Computed values

Calculations on KNaO$_3$Ti [C2/c] with r²SCAN+rVV10 yield a lattice thermal conductivity in its best direction at 300 K by the Boltzmann equation in r2SCAN of 6.62 W/(m K).

Calculations on Li$_4$O$_4$Pb [Cmcm] with r²SCAN yield a mean linear thermal expansion at 300 K in the full quasi-harmonic approximation by r2SCAN of 15.6 10⁻⁶/K, a share of the positive part of the expansion at 300 K that modes with a negative Grüneisen parameter cancel, by r2SCAN of 4 %, a lowest thermal expansion in any direction at 300 K by r2SCAN of 6.1 10⁻⁶/K and a highest thermal expansion in any direction at 300 K by r2SCAN of 28.6 10⁻⁶/K.

Calculations on MgP$_4$ [P2$_1$/c] with HSE yield a lattice thermal conductivity along a at 300 K by the Boltzmann equation in HSE06 of 6.73 W/(m K), a lattice thermal conductivity along b at 300 K by the Boltzmann equation in HSE06 of 7.89 W/(m K), a lattice thermal conductivity along c at 300 K by the Boltzmann equation in HSE06 of 8.95 W/(m K), a free path beyond which half of the heat is carried at 300 K by the Boltzmann equation in HSE06 of 49.2 nm, a mean lattice thermal conductivity with one isotope of each element at 300 K by the Boltzmann equation in HSE06 of 7.82 W/(m K) and a share of the heat-carrying phonons' scattering that is by four-phonon collisions at 300 K by the Boltzmann equation in HSE06 of 10.0 %.

With vdW-DF3-opt2, we obtain for NbSeTe [P3m1] a calculated band gap of 0.00 eV.

With r²SCAN+rVV10, we obtain for BeTe$_2$Zn [I$\bar{4}$2d] (temperature: 300) a lattice thermal conductivity in its best direction at 300 K by the Boltzmann equation in r2SCAN of 17.23 W/(m K), a mean lattice thermal conductivity with one isotope of each element at 300 K by the Boltzmann equation in r2SCAN of 17.80 W/(m K), a share of the heat-carrying phonons' scattering that is by four-phonon collisions at 300 K by the Boltzmann equation in r2SCAN of 9.4 %, a free path beyond which half of the heat is carried at 300 K by the Boltzmann equation in r2SCAN of 205.5 nm, a lattice thermal conductivity along a at 300 K by the Boltzmann equation in r2SCAN of 17.23 W/(m K) and a lattice thermal conductivity along b at 300 K by the Boltzmann equation in r2SCAN of 17.23 W/(m K).

With r²SCAN+rVV10, we obtain for AgMg$_3$Se$_4$ [I$\bar{4}$2m] (remark: the magnetic order is undecided) a net magnetic moment of 0.09 μB/atom.

With r²SCAN+rVV10, we obtain for a (001)-oriented ZnZr$_2$ surface [I4/mmm] a surface energy of 1.82 J/m2.

Calculations on KNiGaF6 [P312] with r²SCAN+U yield a density of 3.48 g/cm³ and an energy above competing phases of 6 meV/atom.

With r²SCAN, we obtain for GeN$_2$Sc$_3$ [P6$_3$/mmc] a density of 4.66 g/cm³, an energy above competing phases of 47 meV/atom, a cohesive energy of 5.96 eV/atom and a states at Fermi level of 0.18 per eV per atom.

With r²SCAN, we obtain for the (210) surface of BeGeN2 [Pna21] (remark: may be polar) a surface energy of 2.33 J/m2.

With HSE, we obtain for PTl [C2/m] a calculated band gap of 0.00 eV.

Calculations on Heusler GeMnRh$_2$ [Fm$\bar{3}$m] with r²SCAN yield a formation energy of -0.59 eV/atom.

Calculations on a (130)-oriented AlGeY surface [Cmcm] with r²SCAN yield a surface energy of 0.98 J/m2.

Calculations on CdN$_2$Si [Pna2$_1$] with HSE yield a calculated band gap of 2.81 eV.

Calculations on BaCu2O2 [I41/amd] (temperature: 300) with GGA-PBEsol yield a lattice thermal conductivity along c at 300 K by the Boltzmann equation in PBEsol of 1.79 W/(m K).

With GGA-PBEsol, we obtain for AsSc$_2$Te [P6$_3$/mmc] a phonon-limited resistivity at 300 K along the best direction of 17.37 μΩ cm, a ratio of the highest to the lowest resistivity by direction of 8.56, a phonon-limited resistivity at 77 K by Ziman's formula of 3.13 μΩ cm, a rise of the phonon-limited resistivity with temperature at 300 K of 0.376 % per K, a Drude lifetime of the electrons at 300 K of 17.9 fs and a plasma energy in PBEsol of 3.33 eV.

With r²SCAN, we obtain for YNiGe2 [Cmcm] a resistivity at 300 K of a square wire 8 nm wide in r2SCAN, with any correction for spin-orbit coupling of 36.8 μΩ cm, a Drude lifetime of the electrons at 300 K in r2SCAN, with any correction for spin-orbit coupling of 8.8 fs, a phonon-limited resistivity at 77 K by Ziman's formula in r2SCAN, with any correction for spin-orbit coupling of 4.44 μΩ cm, a plasma energy in r2SCAN, with any correction for spin-orbit coupling of 4.62 eV, a rise of the phonon-limited resistivity with temperature at 300 K in r2SCAN, with any correction for spin-orbit coupling of 0.357 % per K and a ratio of the highest to the lowest resistivity by direction in r2SCAN, with any correction for spin-orbit coupling of 1.94.

With HSE, we obtain for O′3-type Co$_2$Na$_3$O$_6$Sb a formation energy of -1.65 eV/atom.

With G0W0 with the Bethe-Salpeter equation (from r²SCAN), we obtain for Cs4HfO4 [P21/c] (remark: estimated for the indirect exciton, with the direct one at 4.42 eV) a calculated optical gap by G0W0 and the Bethe-Salpeter equation of 4.31 eV.

With r²SCAN, we obtain for As$_2$Ni$_5$Sn [I4/mmm] a volume of 15.5 Å³/atom.

With HSE06+D3, we obtain for GeInTe$_3$ [P$\bar{3}$1m] a mean lattice thermal conductivity with one isotope of each element at 300 K by the Boltzmann equation in HSE06 of 1.65 W/(m K).

With HSE, we obtain for Ba$_8$In$_8$O$_{19}$ [Cm] a density of 6.36 g/cm³ and an energy above competing phases of 17 meV/atom.

Calculations on Bi$_3$Ca$_3$Gd$_2$ [P6$_3$/mcm] with r²SCAN yield a largest atomic moment of 7.61 μB, a magnetisation of 0.78 T, a size of the spin polarisation at Fermi level of 72 % and a lead of parallel spins over the best other order of 20 meV per magnetic atom.

With r²SCAN, we obtain for the (01-13) surface of Nb3W2Mo4 [P-3m1] a surface energy of 2.95 J/m2.